According to r²SCAN, TiNb4N10 (P4/mmm) has an E_f of -0.89 eV atom⁻¹.
At the Meep, on r2SCAN level, BaLaIr3Ge5 (P4mm) (gap: HSE06) shows a reticle-induced offset in best focus between two pitches of 6.7 nm and a contrast for dense lines and spaces on the mask of 95.4 %.
According to HSE06, K2Al4SnTe8 (P4) has a theoretical minimum direct band gap of 2.20 eV and a bandgap calculated with spin–orbit coupling (SOC) of 1.92 eV.
At the r2SCAN, from the Fermi surface level, Zr3V5Si (C2/m) shows a mean intraband plasma frequency of 1.98 eV.